Compound & Space group & System & Method & Remark & Result \\
\hline
rhombohedral ordered Hf0.5Ti0.5H2 & R-3m, no. 166 & - & DFT (PBEsol) & - & density of states within about 0.4 eV of the Fermi energy 0.388 states/eV per atom \\
Ta3Nb2Si2C3 & Imm2 & - & DFT (PBEsol) & - & density of states within about 0.4 eV of the Fermi energy 0.493 states/eV per atom \\
Ca2Pd3Ge & R-3m & neutral Ca-on-Ge antisite, 24-atom cell & DFT (PBEsol) & - & density of states within about 0.4 eV of the Fermi energy 0.444 states/eV per atom \\
trigonal Al3Pt2 & P-3m1, no. 164 & Ga dopant on an Al site (11-fold site), -0.8% biaxial strain in the (0001) plane, 1/27 doping & DFT (r2SCAN) & - & density of states within about 0.4 eV of the Fermi energy 0.174 states/eV per atom \\
δ-molybdenum mononitride & P6_3mc, no. 186 & neutral B at an interstitial site, calculated in a cell of 32 atoms & DFT (PBE) & - & density of states within about 0.4 eV of the Fermi energy 0.424 states/eV per atom \\
orthorhombic platinum silicide & Pnma, no. 62 & Sn dopant on a Si site, 12.5% Sn-doped & DFT (r2SCAN) & - & density of states within about 0.4 eV of the Fermi energy 0.234 states/eV per atom \\
orthorhombic CrTiHf4N6 & Cmmm, no. 65 & - & rSCAN & - & density of states within about 0.4 eV of the Fermi energy 0.302 states/eV per atom; DOS spin polarization near EF 7.37 %; largest local spin magnetic moment μ_spin 3.166 μB \\
orthorhombic Al2Ti & Cmcm, no. 63 & neutral Ti-site vacancy, calculated in a cell of 36 atoms & DFT (r2SCAN) & - & density of states within about 0.4 eV of the Fermi energy 0.622 states/eV per atom \\
cubic perovskite NbBaO3 & - & neutral Ba-site vacancy, calculated in a cell of 40 atoms & DFT (PBE) & doubtful & density of states within about 0.4 eV of the Fermi energy 0.228 states/eV per atom \\
C15 Al2Ca & Fd-3m, no. 227 & neutral N at an interstitial site, calculated in a cell of 24 atoms & DFT (PBEsol) & - & density of states within about 0.4 eV of the Fermi energy 0.453 states/eV per atom \\
D019 MgCd3 & P63/mmc & Hg substituting for Cd, 1 in 18 & DFT (PBE) & doubtful & density of states within about 0.4 eV of the Fermi energy 0.298 states/eV per atom \\
cubic Ni3CoH4 & Pm-3m, no. 221 & - & LDA (VWN) & - & density of states within about 0.4 eV of the Fermi energy 0.830 states/eV per atom; DOS spin polarization near EF -22.39 %; largest local spin magnetic moment μ_spin 0.519 μB \\
PdCuP & P-62m & - & DFT (PBE) & - & density of states within about 0.4 eV of the Fermi energy 0.406 states/eV per atom \\
monoclinic Sn2HgAg5 & Pm, no. 6 & - & DFT (PBEsol) & - & density of states within about 0.4 eV of the Fermi energy 0.260 states/eV per atom \\
monoclinic W2VNb & P2/m, no. 10 & Re dopant on a W site (next to 4 V and 4 W), 25% Re-doped & r2SCAN+SOC & - & density of states within about 0.4 eV of the Fermi energy 0.609 states/eV per atom \\
rhombohedral SnAlLi5Ag & R3m, no. 160 & - & DFT (PBE) & - & density of states within about 0.4 eV of the Fermi energy 0.328 states/eV per atom \\